{"formula": "(100) MgZn4S4Se surface", "sg": "Imm2, #44", "case": "3.9 Å slab", "xc": "HSE06", "calculated E_g (direct) [eV]": 3.676}
{"formula": "ordered Ba0.5Sr0.5Cl2", "sg": "R-3m, #166", "xc": "PBEsol", "calculated E_g (direct) [eV]": 5.370}
{"formula": "Rb2Pt3S4", "sg": "Fmmm, #69", "xc": "HSE06", "calculated E_g (direct) [eV]": 2.585}
{"formula": "KScSe2", "case": "slab model of the (11-20) surface, film thickness ~14 Å, plane indexed on the ordered lattice, Ag replacing the outermost K atoms", "xc": "HSE06", "calculated E_g (direct) [eV]": 2.356}
{"formula": "CdZn3Se2Te2", "sg": "R3m, #160", "xc": "HISS", "calculated E_g (direct) [eV]": 1.813, "reciprocal of the direction-averaged inverse hole effective mass [m_e]": 0.290}
{"formula": "(100) ordered AlP0.5As0.5 surface", "sg": "Pca21, #29", "case": "3.4 Å slab", "xc": "HSE06", "calculated E_g (direct) [eV]": 2.924}
{"formula": "arsenious oxide", "sg": "C2, #5", "xc": "HSE12s", "calculated E_g (direct) [eV]": 5.243, "lab value": "As2O3 (monoclinic, P21/c): band gap 4.0 eV"}
{"formula": "InAl2As3", "sg": "Pmn21", "case": "(100) surface, 6.2 Å film", "xc": "PBEsol", "calculated E_g (direct) [eV]": 0.717}
{"formula": "(110) Li2Ta3N5 surface", "sg": "C2/m, #12", "case": "7.7 Å slab", "xc": "r2SCAN", "remark": "doubtful: the gap is so narrow that the bands may be crossed or inverted", "calculated E_g (direct) [eV]": 0.335}
{"formula": "(100) K4AgCl5 surface", "sg": "I4, #79", "case": "14.3 Å slab", "xc": "sX-LDA", "calculated E_g (direct) [eV]": 4.658}
{"formula": "(100) AlZrTaO6 surface", "sg": "P42nm, #102", "case": "4.7 Å slab", "xc": "HSE06", "calculated E_g (direct) [eV]": 5.420}
{"formula": "(100) ordered In0.5Al0.5Se surface", "sg": "C2/c, #15", "case": "12.0 Å slab", "xc": "BLYP", "calculated E_g (direct) [eV]": 0.516}
{"formula": "(001) Gd2S3-type yttrium sesquioxide surface", "case": "19.2 Å slab", "xc": "GW (G0W0 from PBE)", "calculated E_g (direct) [eV]": 3.753, "lab value": "bulk Y2O3 (Ia-3): band gap 5.6 eV (approximate value)"}
{"formula": "(11-20) SrBeAsH surface", "sg": "P3m1, #156", "case": "9.9 Å slab", "xc": "MS-B86bl", "calculated E_g (direct) [eV]": 2.009}
{"formula": "(100) RbCa2Cl5 surface", "sg": "Immm, #71", "case": "4.2 Å slab", "xc": "HSE12", "calculated E_g (direct) [eV]": 6.301}
{"formula": "BaCu2HfSe4", "sg": "I222", "case": "(001) surface, 12.7 Å film", "xc": "HSE06", "calculated E_g (direct) [eV]": 2.696}